Within transition-state theory on rev-vdW-DF2//r2SCAN+rVV10, the reaction O-H* + RuCp2 → O-Ru(C5H5)* + CpH (RuCp2 = bis(cyclopentadienyl)ruthenium) on amorphous SiO$_{2}$ surface with an OH density of 4.1 nm⁻² (1.45 nm² supercell, gas pressure 10 Pa) (remark: this method missed its lab check on sticking probabilities; one patch of a glass that a learned potential made; the adsorbed and transition states count from slightly different forms of the surface; the reference surface relaxed to a lower form; the slab has a lower form) is found to have an Arrhenius activation energy referenced to the adsorbed state at 250 °C of 1.50 eV and a lg(k/s⁻¹) for the reaction starting from the adsorbed state, 250 °C of -2.6.

Within transition-state theory on rev-vdW-DF2//r2SCAN+rVV10, the reaction Mo(NtBu)2(NMe2)* + H2 → MoH(NtBu)2* + HNMe2 on amorphous Si3N4 with 4.3 NH2 and 4.3 NH per nm², carrying the product of N-H* + Mo(NtBu)2(NMe2)2 → N-Mo(NtBu)2(NMe2)* + HNMe2 (2.33 nm² supercell, gas pressure 10 Pa) (remark: not checked against measurements; its edge-sharing tetrahedra may be unusually reactive; one patch of a glass that a learned potential made; the adsorbed and transition states count from slightly different forms of the surface; the reference surface relaxed to a lower form; the slab has a lower form) is found to have an Arrhenius activation energy referenced to the adsorbed state at 250 °C of 1.39 eV and a lg(k/s⁻¹) for the reaction starting from the adsorbed state, 250 °C of -3.3.

The reaction HfCp(NMe2)3 → C11H22HfN3* + H* (by C-H scission; HfCp(NMe2)3 = (cyclopentadienyl)tris(dimethylamido)hafnium) at a full inhibitor layer of 1,2,4-triazole (bound by triazole → C2H3N3*; 3.8 per nm²) on clean ruthenium (0001) surface (1.57 nm² supercell, gas pressure 10 Pa) was studied in transition-state theory on rev-vdW-DF2//r2SCAN+rVV10 (remark: not checked against measurements; with estimated vibrations), where its Arrhenius activation energy referenced to the adsorbed state at 250 °C equals 0.99 eV, its lg(k/s⁻¹) for the reaction starting from the adsorbed state, 250 °C equals -1.1, its log10 of the rate constant of the reverse reaction in s⁻¹ at 250 °C equals 11.4 and its lg of the reactive collision probability at the surface at 250 °C equals -14.0.

The reaction C6H9* + H2O → hexyne + OH* at a full inhibitor layer of 3-hexyne (bound by hexyne → C6H9* + ½ H2; 3.3 per nm²) on clean molybdenum (110) surface (1.54 nm² supercell, gas pressure 10 Pa) was studied in transition-state theory on optB88-vdW//r2SCAN+rVV10 (remark: r2SCAN+rVV10 missed its lab check on layers' densities and losses), where its Arrhenius activation energy referenced to the adsorbed state at 250 °C equals 0.36 eV, its lg(k/s⁻¹) for the reaction starting from the adsorbed state, 250 °C equals 9.8, its log10 of the rate constant of the reverse reaction in s⁻¹ at 250 °C equals 4.2, its Arrhenius-form activation energy for release of the gaseous product from the surface at 250 °C equals 1.88 eV, its log10 of the first-order rate constant for desorption of the gaseous product in s⁻¹ at 250 °C equals 1.9 and its lg of the reactive collision probability at the surface at 250 °C equals -5.9.

Within transition-state theory on HSE06-D3(BJ)//r2SCAN+rVV10, the reaction [C4H12NSi]* + Mo(PhEt)2 → [C4H12NSi]Mo(PhEt)* + PhEt (Mo(PhEt)2 = bis(ethylbenzene)molybdenum) at a full inhibitor layer of bis(dimethylamino)dimethylsilane (bound by SiMe2(NMe2)2 + H* → SiC4H12N* + C2H7N; 1.8 per nm²) on amorphous Al2O3 with 7.2 OH per nm² (1.11 nm² cell, gas at 10 Pa) (remark: not checked against measurements; crowded by its periodic images; from a constrained structure, not a true saddle; one patch of a glass that a learned potential made; the slab has a lower form; with estimated vibrations) is found to have an Arrhenius activation energy referenced to the adsorbed state at 250 °C of 2.26 eV and a lg(k/s⁻¹) for the reaction starting from the adsorbed state, 250 °C of -9.5.

Within transition-state theory on ωB97M-V//r2SCAN+rVV10, the reaction HfCl4 → HfCl3* + Cl* on bare amorphous HfO2 (1.19 nm² cell, gas at 10 Pa) (remark: r2SCAN+rVV10 missed its lab check on sticking probabilities; an unconfirmed saddle; one patch of a glass that a learned potential made; other bonds change too; the adsorbed molecule has a nearly broken bond; with estimated vibrations) is found to have an Arrhenius activation energy referenced to the adsorbed state at 250 °C of 0.08 eV, a lg(k/s⁻¹) for the reaction starting from the adsorbed state, 250 °C of 12.4 and a base-10 logarithm of the per-site forward rate in s⁻¹ at 250 °C, assuming no reverse reaction of 4.1.

Within transition-state theory on rev-vdW-DF2//r2SCAN+rVV10, the reaction Hf(NMe2)4 → Hf(NMe2)3* + NMe2* (Hf(NMe2)4 = tetrakis(dimethylamido)hafnium) at a full inhibitor layer of 1-octanethiol (bound by OctSH → C8H17S* + ½ H2; 6.1 per nm²) on clean copper (111) surface (1.48 nm² supercell, gas pressure 10 Pa) (remark: not checked against measurements; a structure isn't fully relaxed; a surface atom is drawn up, over an unknown barrier; from a constrained structure, not a true saddle; its electronic state is in doubt; with estimated vibrations) is found to have an Arrhenius activation energy referenced to the adsorbed state at 250 °C of 3.85 eV, a lg(k/s⁻¹) for the reaction starting from the adsorbed state, 250 °C of -27.2 and a lg of the reactive collision probability at the surface at 250 °C of -43.0.

The reaction Hf(NMe2)4 → C8H23HfN4* + H* (by C-H scission; Hf(NMe2)4 = tetrakis(dimethylamido)hafnium) at a full inhibitor layer of methanesulfonic acid (bound by MeSO3H → CH3SO3* + ½ H2; 6.1 per nm²), less one molecule per cell, on clean tungsten (110) surface (1.48 nm² supercell, gas pressure 10 Pa) was studied in transition-state theory on optB88-vdW//r2SCAN+rVV10 (remark: not checked against measurements; a lower path may exist; an unconfirmed saddle; its electronic state is in doubt; the inhibitors move aside, over an unknown barrier; with estimated vibrations), where its Arrhenius activation energy referenced to the adsorbed state at 250 °C equals 1.50 eV and its lg(k/s⁻¹) for the reaction starting from the adsorbed state, 250 °C equals -6.0.